Relaxed structures from a DFT study of Sc on Zr's site next to Ta on Zr's site in ZrO2 (P21/c)

They can include metastable forms and reference structures, such as a clean host or a free molecule. Learned potentials proposed many of the starting structures, and made any amorphous part.

A periodic cell (O96ScTaZr46, charge +1, net moment 1 μB), relaxed in HSE06:
144
Lattice="-4.2653 -10.3944 -5.2491 4.2653 -10.3944 5.2491 -11.1837 5.1972 5.2491" pbc="T T T"
Ta -3.368 -10.16 -3.742
O -4.879 -9.098 -2.804
O -4.431 -11.662 -2.523
O -4.491 -6.551 -2.506
O -7.729 -9.462 -1.856
O -2.643 -9.528 -1.903
O -2.616 -14.706 -1.822
O -2.599 -4.302 -1.838
Zr -6.056 -10.618 -1.52
Zr -6.04 -5.41 -1.53
Zr -3.809 -13.202 -1.102
Zr -8.956 -8.006 -1.097
Zr -3.8 -8.004 -1.099
O -2.094 -17.35 -0.836
O -7.259 -12.083 -0.777
O -2.098 -12.097 -0.803
O -12.377 -6.915 -0.796
O -7.251 -6.881 -0.786
O -2.091 -6.917 -0.79
O -0.162 -19.571 -0.056
O -5.379 -14.328 -0.117
O -0.232 -14.336 -0.126
O -10.532 -9.12 -0.114
O -5.366 -9.121 -0.143
O -0.233 -9.15 -0.125
O -10.531 -3.931 -0.113
O -5.362 -3.926 -0.124
O -0.219 -3.912 -0.124
O -4.922 -11.661 0.117
O -10.064 -6.456 0.126
O -4.912 -6.462 0.115
O -3.049 -13.882 0.782
O -8.188 -8.702 0.78
O -3.023 -8.717 0.765
O -13.366 -3.576 0.834
O -8.196 -3.5 0.792
O -3.028 -3.487 0.784
Zr -1.344 -17.987 1.078
Zr -6.497 -12.778 1.104
Zr -1.346 -12.786 1.097
Zr -11.644 -7.581 1.085
Zr -6.491 -7.571 1.096
Zr -1.338 -7.576 1.106
Zr -11.629 -2.381 1.114
Zr -6.489 -2.377 1.099
Zr -1.334 -2.34 1.086
Zr -4.247 -15.364 1.533
Zr 0.899 -15.377 1.523
Zr -9.396 -10.175 1.525
Zr -4.248 -10.176 1.524
Zr 0.904 -10.237 1.485
Zr -9.399 -4.977 1.53
Zr -4.253 -4.965 1.514
Zr 0.898 -4.96 1.529
Zr -4.257 0.219 1.534
O -2.541 -16.495 1.812
O -2.531 -11.293 1.838
O -12.921 -6.055 1.793
O -7.704 -6.1 1.845
O -2.549 -6.093 1.827
O -7.695 -0.9 1.844
O -7.7 -11.306 1.851
O -2.551 -0.904 1.864
O -5.816 -14.255 2.512
O -0.659 -14.249 2.499
O -10.969 -9.066 2.502
O -5.816 -9.064 2.493
O -0.608 -9.048 2.533
O -10.983 -3.867 2.507
O -5.829 -3.861 2.506
O -0.668 -3.819 2.509
O -5.819 1.334 2.514
O -5.359 -16.922 2.743
O -10.513 -11.735 2.749
O -0.186 -11.703 2.749
O -10.57 -6.534 2.731
O -5.364 -6.528 2.739
O -5.361 -11.727 2.751
O -0.232 -6.496 2.75
O -10.513 -1.348 2.751
O -5.363 -1.329 2.75
O -8.638 -14.695 3.425
O -3.478 -14.686 3.403
O -8.64 -9.506 3.411
O -3.476 -9.481 3.399
O 1.74 -9.471 3.437
O -8.664 -4.314 3.444
O -3.497 -4.283 3.4
O -8.643 0.889 3.417
Zr -6.929 -15.805 3.725
Zr -12.083 -10.611 3.712
Zr -6.942 -10.626 3.73
Zr -1.786 -10.612 3.725
Zr -12.093 -5.414 3.712
Zr -6.937 -5.42 3.729
Zr -1.812 -5.388 3.718
Zr -12.078 -0.213 3.725
Zr -6.938 -0.225 3.73
Zr -9.858 -13.229 4.144
Zr -9.841 -8.027 4.145
Zr -4.698 -8.012 4.144
Zr -9.826 2.375 4.142
Zr -4.69 -13.212 4.154
Zr 0.5 -13.191 4.159
Zr 0.375 -7.928 4.185
Zr -9.847 -2.813 4.164
Zr -4.705 -2.814 4.159
O -8.152 -12.118 4.491
O -2.989 -12.087 4.466
O 2.19 -12.052 4.476
O -8.144 -6.907 4.455
O -2.983 -6.89 4.463
O -8.139 -1.721 4.471
O -6.255 -9.139 5.117
O -1.13 -9.121 5.137
O -6.274 -3.929 5.137
O -10.971 -11.674 5.366
O -5.814 -11.668 5.381
O -0.653 -11.65 5.371
O -10.957 -6.477 5.356
O -5.812 -6.46 5.362
O -0.652 -6.464 5.369
O -10.961 -1.26 5.379
O -5.809 -1.26 5.373
O -10.86 3.977 5.449
O -9.084 -8.712 6.028
O -3.938 -8.69 6.04
O 1.218 -8.717 5.994
O -3.934 -3.502 6.035
O -9.075 1.708 6.048
O -9.109 -3.481 6.123
Zr -7.383 -7.571 6.356
Zr -2.248 -7.575 6.362
Zr -7.37 -2.38 6.367
Zr -5.136 -10.176 6.77
Zr -5.146 -4.983 6.784
O -8.592 -11.323 7.098
O -8.574 -6.104 7.076
O -3.424 -6.083 7.085
O -8.572 -0.875 7.075
O -6.711 -9.082 7.747
O -6.701 -3.857 7.77
O -6.2 -6.565 7.987
Sc -7.694 -5.468 8.961

A periodic cell (O96ScTaZr46), relaxed in HSE06:
144
Lattice="-4.2653 -10.3944 -5.2491 4.2653 -10.3944 5.2491 -11.1837 5.1972 5.2491" pbc="T T T"
Zr -3.366 -10.171 -3.733
O -4.944 -9.076 -2.739
O -4.521 -11.747 -2.53
O -4.475 -6.544 -2.507
O -7.744 -9.521 -1.862
O -2.646 -14.701 -1.846
O -2.615 -9.507 -1.838
O -2.612 -4.305 -1.831
Zr -6.041 -10.613 -1.508
Zr -6.034 -5.418 -1.533
Zr -3.809 -13.207 -1.102
Zr -8.947 -8.022 -1.105
Zr -3.805 -8.019 -1.098
O -2.103 -17.295 -0.789
O -7.252 -12.094 -0.793
O -2.113 -12.093 -0.791
O -12.415 -6.884 -0.783
O -7.243 -6.905 -0.796
O -2.102 -6.904 -0.793
O -0.202 -19.537 -0.101
O -5.372 -14.329 -0.149
O -0.238 -14.327 -0.131
O -10.523 -9.131 -0.131
O -5.379 -9.137 -0.119
O -0.228 -9.122 -0.128
O -10.514 -3.936 -0.128
O -5.313 -3.928 -0.112
O -0.274 -3.899 -0.112
O -4.919 -11.658 0.115
O -10.069 -6.47 0.117
O -4.92 -6.461 0.122
O -3.048 -13.892 0.781
O -8.188 -8.705 0.773
O -3.05 -8.691 0.791
O -13.328 -3.509 0.787
O -8.181 -3.507 0.781
O -2.956 -3.471 0.824
Zr -1.33 -17.991 1.088
Zr -6.498 -12.781 1.096
Zr -1.339 -12.776 1.097
Zr -11.646 -7.576 1.092
Zr -6.49 -7.574 1.097
Zr -1.336 -7.58 1.092
Zr -11.639 -2.378 1.093
Zr -6.488 -2.378 1.1
Ta -1.344 -2.339 1.079
Zr -4.238 -15.381 1.519
Zr 0.898 -15.375 1.517
Zr -9.403 -10.176 1.526
Zr -4.248 -10.175 1.533
Zr 0.92 -10.176 1.541
Zr -9.399 -4.981 1.521
Zr -4.239 -4.978 1.533
Zr 0.893 -4.965 1.507
Zr -4.265 0.224 1.51
O -2.536 -16.498 1.835
O -7.695 -11.297 1.835
O -2.542 -11.294 1.836
O -12.848 -6.104 1.841
O -7.694 -6.103 1.837
O -2.544 -6.092 1.829
O -2.512 -0.972 1.802
O -7.69 -0.896 1.831
O -0.711 -3.786 2.426
O -5.805 -14.262 2.492
O -0.668 -14.262 2.497
O -10.976 -9.058 2.498
O -5.818 -9.054 2.504
O -0.688 -9.056 2.498
O -10.967 -3.867 2.498
O -5.815 -3.862 2.499
O -5.809 1.331 2.494
O -5.357 -16.931 2.747
O -10.522 -11.717 2.75
O -5.363 -11.73 2.743
O -10.512 -6.529 2.744
O -5.353 -6.521 2.741
O -0.22 -6.514 2.739
O -10.512 -1.334 2.741
O -5.359 -1.332 2.744
O -0.21 -11.737 2.755
O -8.624 -14.685 3.409
O -3.473 -14.696 3.41
O -8.637 -9.49 3.403
O -3.492 -9.502 3.417
O 1.634 -9.496 3.408
O -8.635 -4.296 3.404
O -3.492 -4.303 3.411
O -8.643 0.909 3.406
Zr -6.932 -15.813 3.719
Zr -12.093 -10.615 3.718
Zr -6.938 -10.62 3.726
Zr -1.781 -10.614 3.72
Zr -12.08 -5.417 3.723
Zr -6.934 -5.419 3.726
Zr -1.794 -5.427 3.723
Zr -12.087 -0.218 3.719
Zr -6.942 -0.219 3.723
Zr -9.857 -13.231 4.15
Zr -4.684 -13.216 4.145
Zr 0.466 -8.028 4.137
Zr -9.839 -2.82 4.144
Zr -9.862 2.398 4.138
Zr 0.488 -13.198 4.15
Zr -9.841 -8.014 4.151
Zr -4.701 -8.018 4.154
Zr -4.696 -2.82 4.156
O -8.141 -12.09 4.465
O -2.972 -12.103 4.46
O 2.211 -12.138 4.538
O -8.139 -6.892 4.466
O -2.986 -6.897 4.456
O -8.136 -1.698 4.456
O -6.262 -9.137 5.129
O -1.112 -9.137 5.13
O -6.266 -3.935 5.126
O -10.958 -11.659 5.367
O -5.797 -11.665 5.367
O -0.639 -11.661 5.375
O -10.966 -6.463 5.368
O -5.809 -6.464 5.369
O -0.66 -6.463 5.373
O -5.806 -1.267 5.372
O -10.956 -1.246 5.359
O -10.984 3.855 5.464
O -9.086 -8.702 6.034
O -3.93 -8.693 6.032
O 1.224 -8.716 6.034
O -9.079 -3.495 6.03
O -3.93 -3.502 6.033
O -9.079 1.687 6.021
Zr -2.227 -7.57 6.348
Zr -7.385 -7.557 6.371
Zr -7.375 -2.38 6.355
Zr -5.138 -10.171 6.772
Zr -5.153 -4.984 6.793
O -8.58 -11.295 7.089
O -8.602 -6.123 7.096
O -3.424 -6.095 7.086
O -8.588 -0.894 7.081
O -6.69 -3.842 7.747
O -6.714 -9.065 7.758
O -6.23 -6.531 8
Sc -7.836 -5.386 8.941

A periodic cell (O96ScTaZr46, charge -1, net moment 1 μB), relaxed in HSE06:
144
Lattice="-4.2653 -10.3944 -5.2491 4.2653 -10.3944 5.2491 -11.1837 5.1972 5.2491" pbc="T T T"
Zr -3.375 -10.187 -3.742
O -4.937 -9.066 -2.74
O -4.479 -11.724 -2.491
O -4.476 -6.538 -2.506
O -2.604 -14.695 -1.834
O -7.755 -9.494 -1.838
O -2.599 -9.499 -1.836
O -2.609 -4.318 -1.832
Zr -6.049 -10.617 -1.523
Zr -6.038 -5.413 -1.532
Zr -3.801 -13.211 -1.095
Zr -8.958 -8.015 -1.1
Zr -3.803 -8.023 -1.102
O -2.093 -17.314 -0.807
O -7.256 -12.096 -0.785
O -2.085 -12.087 -0.781
O -12.396 -6.904 -0.795
O -7.246 -6.898 -0.796
O -2.092 -6.914 -0.789
O -0.226 -19.522 -0.108
O -5.371 -14.322 -0.124
O -0.232 -14.319 -0.125
O -10.526 -9.135 -0.124
O -5.379 -9.131 -0.12
O -0.207 -9.145 -0.093
O -10.525 -3.938 -0.121
O -5.376 -3.933 -0.122
O -0.229 -3.944 -0.122
O -4.923 -11.659 0.128
O -10.068 -6.465 0.119
O -4.916 -6.462 0.117
O -3.036 -13.878 0.791
O -8.197 -8.694 0.786
O -3.051 -8.697 0.79
O -13.338 -3.511 0.784
O -8.197 -3.497 0.789
O -3.046 -3.499 0.794
Zr -1.331 -17.992 1.085
Zr -6.498 -12.778 1.101
Zr -1.313 -12.74 1.103
Zr -11.648 -7.578 1.095
Zr -6.489 -7.577 1.094
Zr -1.337 -7.584 1.103
Zr -11.648 -2.381 1.094
Zr -6.49 -2.379 1.096
Zr -1.335 -2.36 1.078
Zr -4.233 -15.366 1.521
Zr 0.898 -15.37 1.523
Zr -9.404 -10.179 1.526
Zr -4.253 -10.176 1.535
Zr -9.4 -4.981 1.524
Zr -4.248 -4.975 1.52
Zr 0.899 -4.973 1.52
Zr -4.251 0.221 1.525
Ta 0.898 -10.156 1.565
O -2.533 -16.485 1.823
O -7.696 -11.293 1.834
O -2.554 -11.298 1.849
O -12.835 -6.095 1.839
O -7.691 -6.094 1.826
O -2.541 -6.095 1.832
O -7.698 -0.895 1.835
O -2.548 -0.896 1.845
O -5.814 -14.258 2.501
O -0.662 -14.243 2.498
O -10.973 -9.061 2.501
O -5.826 -9.06 2.503
O -0.716 -9.071 2.513
O -10.971 -3.864 2.511
O -5.819 -3.864 2.502
O -0.664 -3.862 2.503
O -5.822 1.335 2.505
O -5.358 -16.926 2.743
O -10.516 -11.724 2.748
O -0.19 -11.706 2.742
O -10.509 -6.531 2.744
O -5.363 -6.534 2.74
O -0.217 -6.536 2.743
O -10.514 -1.337 2.746
O -5.369 -1.334 2.748
O -5.37 -11.73 2.751
O -8.634 -14.695 3.413
O -3.486 -14.697 3.414
O -8.643 -9.501 3.408
O -3.501 -9.502 3.422
O 1.576 -9.539 3.369
O -8.635 -4.304 3.404
O -3.491 -4.301 3.414
O -8.65 0.899 3.416
Zr -6.934 -15.814 3.718
Zr -12.081 -10.615 3.724
Zr -6.942 -10.618 3.732
Zr -1.778 -10.61 3.721
Zr -12.074 -5.413 3.728
Zr -6.931 -5.422 3.722
Zr -1.782 -5.414 3.72
Zr -12.079 -0.224 3.723
Zr -6.949 -0.219 3.723
Zr 0.453 -8.024 4.138
Zr -9.842 -2.827 4.15
Zr -9.872 2.409 4.144
Zr -9.866 -13.237 4.15
Zr -4.69 -13.212 4.151
Zr 0.493 -13.196 4.154
Zr -9.839 -8.012 4.154
Zr -4.701 -8.016 4.156
Zr -4.696 -2.822 4.155
O -8.121 -6.915 4.443
O -8.143 -12.099 4.462
O -2.988 -12.099 4.463
O 2.173 -12.113 4.468
O -2.985 -6.9 4.456
O -8.14 -1.716 4.461
O -6.261 -9.137 5.129
O -1.121 -9.126 5.134
O -6.266 -3.936 5.124
O -10.958 -11.653 5.368
O -5.807 -11.664 5.374
O -0.658 -11.656 5.371
O -5.802 -6.459 5.362
O -0.656 -6.454 5.368
O -10.9 -6.448 5.377
O -10.951 -1.272 5.372
O -5.814 -1.271 5.375
O -10.92 3.903 5.396
O -9.081 -8.712 6.031
O -3.934 -8.688 6.042
O 1.216 -8.698 6.027
O -9.095 -3.532 6.034
O -3.935 -3.499 6.038
O -9.079 1.696 6.037
Zr -2.226 -7.571 6.346
Zr -7.4 -7.541 6.367
Zr -7.382 -2.392 6.356
Zr -5.144 -10.165 6.779
Zr -5.158 -4.987 6.789
O -8.63 -6.102 7.044
O -8.581 -11.3 7.086
O -3.425 -6.09 7.083
O -8.584 -0.906 7.085
O -6.697 -3.845 7.746
O -6.718 -9.06 7.756
O -6.245 -6.532 7.976
Sc -7.842 -5.41 8.934

A periodic cell (O96ScTaZr46, charge +1, net moment 1 μB), relaxed in DD-r2SCAN (20.6% exact exchange):
144
Lattice="-4.2734 -10.3983 -5.2344 4.2734 -10.3983 5.2344 -11.1317 5.1992 5.2344" pbc="T T T"
Ta -3.374 -10.17 -3.731
O -4.881 -9.102 -2.789
O -4.417 -11.668 -2.525
O -4.48 -6.557 -2.506
O -2.658 -9.554 -1.882
O -2.635 -14.744 -1.791
O -7.734 -9.495 -1.824
O -2.616 -4.329 -1.812
Zr -6.042 -10.618 -1.516
Zr -6.026 -5.407 -1.527
Zr -3.802 -13.202 -1.1
Zr -8.936 -8.004 -1.093
Zr -3.793 -8.003 -1.097
O -2.066 -17.4 -0.866
O -7.222 -12.115 -0.797
O -2.076 -12.127 -0.824
O -12.326 -6.943 -0.815
O -7.215 -6.91 -0.807
O -2.069 -6.945 -0.809
O -5.37 -14.336 -0.111
O -0.239 -14.345 -0.12
O -0.24 -9.155 -0.12
O -10.51 -9.128 -0.107
O -5.358 -9.127 -0.137
O -10.508 -3.935 -0.108
O -5.354 -3.931 -0.119
O -0.226 -3.917 -0.118
O -0.169 -19.586 -0.049
O -4.898 -11.664 0.108
O -10.028 -6.457 0.119
O -4.889 -6.463 0.108
O -3.055 -13.86 0.801
O -8.18 -8.68 0.8
O -3.027 -8.699 0.782
O -8.186 -3.478 0.81
O -3.032 -3.465 0.802
O -13.342 -3.558 0.851
Zr -1.335 -18.003 1.076
Zr -6.472 -12.789 1.1
Zr -1.334 -12.795 1.093
Zr -11.605 -7.59 1.083
Zr -6.466 -7.58 1.092
Zr -1.327 -7.586 1.103
Zr -11.592 -2.388 1.109
Zr -6.464 -2.384 1.095
Zr -1.323 -2.347 1.082
Zr -4.229 -15.374 1.528
Zr 0.901 -15.389 1.517
Zr -9.366 -10.186 1.52
Zr -4.23 -10.186 1.519
Zr 0.912 -10.244 1.475
Zr -9.367 -4.984 1.524
Zr -4.236 -4.974 1.509
Zr 0.9 -4.97 1.525
Zr -4.24 0.215 1.531
O -2.504 -16.473 1.78
O -7.653 -11.286 1.824
O -2.496 -11.272 1.811
O -7.656 -6.078 1.818
O -2.516 -6.073 1.801
O -12.863 -6.035 1.766
O -7.648 -0.877 1.818
O -2.518 -0.881 1.839
O -5.797 -14.259 2.51
O -0.654 -14.251 2.498
O -10.936 -9.069 2.502
O -5.796 -9.066 2.492
O -0.598 -9.051 2.53
O -10.948 -3.867 2.504
O -5.809 -3.861 2.504
O -0.663 -3.818 2.508
O -5.802 1.336 2.513
O -5.325 -16.931 2.729
O -10.465 -11.744 2.735
O -5.326 -11.734 2.736
O -0.162 -11.708 2.736
O -10.522 -6.538 2.715
O -5.33 -6.534 2.724
O -0.213 -6.503 2.737
O -10.465 -1.351 2.736
O -5.33 -1.333 2.737
O -8.618 -14.726 3.434
O -3.472 -14.716 3.414
O -8.62 -9.536 3.422
O -3.468 -9.508 3.409
O -3.491 -4.31 3.411
O -8.623 0.863 3.429
O 1.731 -9.512 3.461
O -8.643 -4.342 3.453
Zr -6.894 -15.807 3.714
Zr -12.034 -10.613 3.702
Zr -6.906 -10.626 3.719
Zr -1.763 -10.611 3.714
Zr -12.042 -5.411 3.7
Zr -6.901 -5.418 3.718
Zr -1.79 -5.385 3.708
Zr -12.028 -0.209 3.714
Zr -6.902 -0.221 3.72
Zr -9.817 -13.231 4.133
Zr -4.661 -13.213 4.142
Zr 0.516 -13.191 4.147
Zr -9.798 -8.027 4.132
Zr -4.669 -8.011 4.132
Zr -4.676 -2.811 4.146
Zr -9.782 2.379 4.131
Zr 0.389 -7.927 4.174
Zr -9.803 -2.81 4.151
O -2.944 -12.116 4.431
O 2.22 -12.079 4.444
O -8.085 -6.936 4.42
O -2.939 -6.918 4.43
O -8.081 -1.746 4.438
O -8.096 -12.145 4.458
O -6.225 -9.145 5.109
O -1.111 -9.129 5.127
O -6.243 -3.935 5.129
O -10.912 -11.678 5.345
O -0.621 -11.653 5.349
O -10.897 -6.477 5.333
O -5.766 -6.461 5.341
O -0.623 -6.462 5.349
O -5.77 -11.672 5.358
O -10.901 -1.259 5.358
O -5.765 -1.26 5.351
O -10.798 3.981 5.425
O -9.052 -8.692 6.031
O -3.921 -8.671 6.044
O 1.215 -8.687 6.011
O -3.916 -3.48 6.039
O -9.078 -3.458 6.121
O -9.044 1.734 6.054
Zr -7.334 -7.581 6.337
Zr -2.216 -7.583 6.345
Zr -7.325 -2.389 6.349
Zr -5.096 -10.187 6.752
Zr -5.107 -4.991 6.764
O -8.501 -6.081 7.034
O -3.369 -6.062 7.045
O -8.501 -0.85 7.032
O -8.525 -11.306 7.058
O -6.669 -9.084 7.731
O -6.662 -3.861 7.755
O -6.143 -6.572 7.959
Sc -7.626 -5.471 8.938

A periodic cell (O96ScTaZr46), relaxed in DD-r2SCAN (20.6% exact exchange):
144
Lattice="-4.2734 -10.3983 -5.2344 4.2734 -10.3983 5.2344 -11.1317 5.1992 5.2344" pbc="T T T"
Zr -3.376 -10.178 -3.72
O -4.951 -9.076 -2.722
O -4.515 -11.753 -2.528
O -4.467 -6.546 -2.502
O -2.666 -14.729 -1.817
O -7.746 -9.543 -1.835
O -2.637 -9.534 -1.808
O -2.631 -4.327 -1.801
Zr -6.031 -10.611 -1.501
Zr -6.024 -5.412 -1.524
Zr -3.807 -13.205 -1.096
Zr -8.93 -8.018 -1.098
Zr -3.803 -8.015 -1.092
O -2.086 -17.322 -0.803
O -7.221 -12.118 -0.805
O -2.095 -12.12 -0.806
O -12.369 -6.908 -0.797
O -7.211 -6.928 -0.809
O -2.084 -6.929 -0.808
O -0.213 -19.545 -0.093
O -5.368 -14.334 -0.138
O -0.248 -14.333 -0.12
O -10.503 -9.134 -0.12
O -5.374 -9.141 -0.109
O -0.238 -9.126 -0.117
O -10.495 -3.937 -0.117
O -5.308 -3.928 -0.101
O -0.286 -3.898 -0.099
O -4.899 -11.658 0.112
O -10.034 -6.468 0.113
O -4.9 -6.459 0.119
O -3.056 -13.871 0.803
O -8.181 -8.684 0.794
O -3.059 -8.668 0.813
O -13.309 -3.483 0.81
O -8.174 -3.482 0.802
O -2.96 -3.448 0.844
Zr -1.324 -18.001 1.089
Zr -6.476 -12.789 1.097
Zr -1.332 -12.784 1.098
Zr -11.61 -7.582 1.093
Zr -6.468 -7.58 1.098
Zr -1.33 -7.586 1.093
Zr -11.604 -2.382 1.093
Zr -6.466 -2.382 1.101
Ta -1.337 -2.342 1.079
Zr -4.223 -15.39 1.518
Zr 0.897 -15.384 1.517
Zr -9.374 -10.183 1.525
Zr -4.234 -10.182 1.532
Zr 0.921 -10.183 1.542
Zr -9.37 -4.986 1.521
Zr -4.224 -4.983 1.531
Zr 0.892 -4.97 1.508
Zr -4.25 0.22 1.51
O -2.507 -16.479 1.814
O -7.652 -11.276 1.814
O -2.514 -11.272 1.814
O -12.79 -6.081 1.819
O -7.651 -6.08 1.815
O -2.514 -6.068 1.806
O -2.487 -0.953 1.784
O -7.647 -0.871 1.809
O -0.711 -3.782 2.429
O -5.789 -14.263 2.495
O -0.666 -14.263 2.501
O -10.945 -9.057 2.501
O -5.802 -9.053 2.508
O -0.686 -9.055 2.501
O -10.937 -3.864 2.501
O -5.798 -3.859 2.502
O -5.793 1.335 2.497
O -5.326 -16.938 2.736
O -10.477 -11.721 2.74
O -5.333 -11.735 2.733
O -0.194 -11.742 2.744
O -10.467 -6.532 2.733
O -5.322 -6.524 2.731
O -0.204 -6.517 2.729
O -10.467 -1.335 2.731
O -5.328 -1.333 2.734
O -8.605 -14.711 3.424
O -3.47 -14.723 3.425
O -8.619 -9.514 3.417
O -3.489 -9.527 3.431
O 1.623 -9.523 3.423
O -8.617 -4.319 3.418
O -3.487 -4.324 3.424
O -8.625 0.888 3.421
Zr -6.898 -15.812 3.712
Zr -12.046 -10.612 3.711
Zr -6.905 -10.616 3.719
Zr -1.763 -10.61 3.713
Zr -12.033 -5.412 3.716
Zr -6.901 -5.413 3.719
Zr -1.774 -5.421 3.715
Zr -12.04 -0.21 3.713
Zr -6.909 -0.212 3.716
Zr -9.818 -13.228 4.141
Zr -4.659 -13.214 4.137
Zr 0.499 -13.195 4.142
Zr -9.801 -8.01 4.143
Zr -4.675 -8.014 4.146
Zr 0.477 -8.026 4.129
Zr -9.8 -2.813 4.136
Zr -4.671 -2.814 4.149
Zr -9.822 2.406 4.131
O -8.087 -12.116 4.437
O -2.932 -12.129 4.43
O -8.084 -6.916 4.437
O -2.946 -6.919 4.426
O -8.081 -1.721 4.427
O 2.234 -12.159 4.513
O -6.234 -9.14 5.126
O -1.099 -9.14 5.126
O -6.238 -3.936 5.122
O -5.755 -11.664 5.349
O -10.9 -1.242 5.341
O -10.902 -11.659 5.35
O -0.612 -11.662 5.357
O -10.909 -6.461 5.351
O -5.767 -6.462 5.352
O -0.632 -6.461 5.354
O -5.765 -1.263 5.355
O -10.931 3.862 5.443
O -9.056 -8.681 6.04
O -3.914 -8.671 6.039
O 1.226 -8.695 6.04
O -9.05 -3.47 6.037
O -3.914 -3.479 6.039
O -9.049 1.713 6.029
Zr -2.197 -7.576 6.334
Zr -7.331 -2.385 6.342
Zr -7.34 -7.564 6.357
Zr -5.101 -10.178 6.757
Zr -5.117 -4.989 6.779
O -8.523 -0.869 7.045
O -8.514 -11.273 7.054
O -8.535 -6.1 7.061
O -3.373 -6.072 7.05
O -6.675 -9.064 7.747
O -6.653 -3.841 7.736
O -6.177 -6.534 7.977
Sc -7.779 -5.383 8.923

A periodic cell (O96ScTaZr46, charge -1, net moment 1 μB), relaxed in DD-r2SCAN (20.6% exact exchange):
144
Lattice="-4.2734 -10.3983 -5.2344 4.2734 -10.3983 5.2344 -11.1317 5.1992 5.2344" pbc="T T T"
Zr -3.381 -10.195 -3.731
O -4.941 -9.067 -2.725
O -4.469 -11.73 -2.49
O -4.466 -6.543 -2.504
O -2.621 -14.724 -1.807
O -7.757 -9.521 -1.81
O -2.617 -9.527 -1.808
O -2.627 -4.343 -1.805
Zr -6.036 -10.616 -1.517
Zr -6.025 -5.409 -1.526
Zr -3.796 -13.21 -1.091
Zr -8.938 -8.012 -1.096
Zr -3.798 -8.021 -1.098
O -2.074 -17.343 -0.823
O -7.222 -12.123 -0.801
O -2.066 -12.116 -0.798
O -12.347 -6.929 -0.812
O -7.212 -6.923 -0.812
O -2.072 -6.94 -0.807
O -0.233 -19.531 -0.102
O -5.364 -14.329 -0.116
O -0.239 -14.326 -0.117
O -10.504 -9.14 -0.116
O -5.372 -9.136 -0.112
O -0.214 -9.149 -0.085
O -10.503 -3.94 -0.114
O -5.369 -3.936 -0.114
O -0.236 -3.946 -0.114
O -4.901 -11.661 0.122
O -10.032 -6.465 0.114
O -4.895 -6.462 0.112
O -3.041 -13.861 0.81
O -8.188 -8.672 0.806
O -3.056 -8.676 0.81
O -13.316 -3.486 0.805
O -8.188 -3.474 0.807
O -3.052 -3.475 0.814
Zr -1.322 -18.004 1.084
Zr -6.475 -12.788 1.1
Zr -1.305 -12.752 1.101
Zr -11.61 -7.585 1.094
Zr -6.465 -7.584 1.093
Zr -1.327 -7.592 1.101
Zr -11.61 -2.386 1.092
Zr -6.466 -2.384 1.094
Zr -1.326 -2.365 1.076
Zr -4.217 -15.377 1.517
Zr 0.9 -15.381 1.52
Zr -9.374 -10.187 1.523
Zr -4.237 -10.184 1.531
Zr -9.369 -4.987 1.521
Zr -4.231 -4.981 1.516
Zr 0.9 -4.98 1.517
Zr -4.235 0.216 1.523
Ta 0.902 -10.163 1.565
O -2.502 -16.469 1.8
O -7.65 -11.272 1.81
O -2.524 -11.28 1.825
O -12.774 -6.073 1.814
O -7.645 -6.072 1.802
O -2.51 -6.073 1.807
O -7.652 -0.872 1.811
O -2.518 -0.873 1.823
O -5.795 -14.261 2.502
O -0.658 -14.246 2.499
O -10.94 -9.061 2.501
O -5.807 -9.06 2.503
O -0.708 -9.068 2.514
O -10.938 -3.863 2.511
O -5.8 -3.862 2.502
O -0.66 -3.86 2.503
O -5.803 1.339 2.505
O -5.325 -16.934 2.73
O -10.469 -11.73 2.735
O -5.338 -11.736 2.738
O -0.175 -11.713 2.731
O -10.462 -6.535 2.733
O -5.33 -6.537 2.728
O -0.197 -6.539 2.73
O -10.467 -1.338 2.733
O -5.336 -1.336 2.736
O -8.613 -14.723 3.425
O -3.479 -14.725 3.425
O 1.571 -9.561 3.377
O -8.623 -9.527 3.42
O -3.494 -9.528 3.433
O -8.614 -4.328 3.414
O -3.485 -4.326 3.426
O -8.629 0.877 3.427
Zr -6.899 -15.814 3.709
Zr -12.032 -10.614 3.715
Zr -6.907 -10.616 3.723
Zr -1.758 -10.608 3.712
Zr -12.024 -5.409 3.721
Zr -6.896 -5.417 3.713
Zr -1.761 -5.41 3.71
Zr -12.03 -0.217 3.714
Zr -6.914 -0.213 3.714
Zr -9.824 -13.236 4.139
Zr -4.663 -13.212 4.14
Zr 0.506 -13.194 4.143
Zr -9.797 -8.009 4.144
Zr -4.674 -8.014 4.146
Zr 0.467 -8.022 4.128
Zr -9.8 -2.823 4.14
Zr -4.668 -2.817 4.145
Zr -9.828 2.415 4.133
O -8.087 -12.126 4.43
O -2.945 -12.126 4.431
O 2.2 -12.136 4.437
O -8.065 -6.938 4.413
O -2.943 -6.925 4.425
O -8.083 -1.737 4.43
O -6.231 -9.142 5.123
O -1.105 -9.132 5.127
O -6.235 -3.939 5.117
O -10.9 -11.655 5.348
O -5.759 -6.458 5.343
O -0.626 -6.454 5.348
O -5.763 -11.665 5.353
O -0.629 -11.658 5.352
O -10.845 -6.445 5.359
O -10.893 -1.269 5.352
O -5.77 -1.269 5.355
O -10.863 3.91 5.374
O -9.049 -8.692 6.035
O -3.917 -8.667 6.046
O 1.219 -8.678 6.032
O -9.058 -3.512 6.033
O -3.918 -3.477 6.043
O -9.046 1.72 6.042
Zr -2.194 -7.578 6.329
Zr -7.336 -2.398 6.34
Zr -7.352 -7.549 6.351
Zr -5.105 -10.174 6.761
Zr -5.119 -4.993 6.772
O -8.512 -11.28 7.047
O -8.561 -6.086 7.01
O -3.372 -6.069 7.044
O -8.516 -0.883 7.046
O -6.676 -9.06 7.742
O -6.657 -3.846 7.732
O -6.19 -6.536 7.95
Sc -7.783 -5.407 8.911
